Within r2SCAN+rVV10, initially bare NiAl(110), after adsorbing 8.7 N per nm² (0.92 nm² cell) (remark: a rebuilt layer, which a real surface needn't reach; from a provisional projection) is found to have an average ICOHP of uncleaved aluminum–nickel back bonds before the surface is modified (raised surface Al with 3 added N attached) of -1.56 eV and a mean post-modification ICOHP of the unbroken back bonds to nickel for a lifted surface aluminum atom bonded to 3 of the added nitrogen atoms of -0.69 eV.